Calculated properties

Ti6Ga2C (space group Fm-3m); PBEsol; mass per unit volume: 5.464 g/cm³; average nearest-neighbour interatomic distance: 2.249 angstrom; a-axis lattice constant: 8.109 angstrom; mean first-shell distance at the Ti site: 2.073 angstrom
Sr3N2 (space group C2/m), +3% uniaxial strain along [100], other dimensions held; HSE06; calculated lowest direct bandgap: 1.435 eV
Nb2Co2GeSi (space group Pmc21, orthorhombic); r2SCAN; a-axis lattice constant: 3.677 angstrom; unit-cell edge length b: 7.059 angstrom; cell parameter along the c axis: 6.263 angstrom; mass per unit volume: 8.261 g/cm³; average nearest-neighbour interatomic distance: 2.405 angstrom; shortest Nb–neighbor distance in the first coordination shell: 2.627 angstrom
ordered Hf0.75Zr0.25O2 (space group Amm2, orthorhombic), +2% biaxial strain parallel to (001); G0W0+BSE; index of refraction at 589 nm (excitons included): 2.216